low cristobalite (SiO2), germanium dopant on a silicon site (Ge_Si), 1 out of 8 by SCAN -> calculated max. energy gap near E_F 5.562 eV, calculated energy of the lowest unoccupied state relative to the highest occupied state 5.562 eV; vs experiment: undoped SiO2 (hexagonal, P3121): band gap = 8.9 eV (direct)
IrPtGeSi (space group Pmn21, No. 31), (100) facet, 5.4 Å thick by vdW-DF2 -> calculated band gap 0.0 eV